Simulation summary

hybrid DFT (HSE06) run on AlGa2N3 (space group P6_3mc) (remark: doubtful: it includes the strain energy of another functional's geometry) finished: energy per atom referenced to the P3m1-ordered phase with 17% unlike pairs = 0.747 meV per atom
hybrid DFT (HSE06) run on Al2GaN3 (space group P3m1), 33% unlike-species pairs, P3m1 ordering (remark: doubtful: it includes the strain energy of another functional's geometry) finished: energy per atom referenced to the P3m1-ordered phase with 17% unlike pairs = 0.635 meV per atom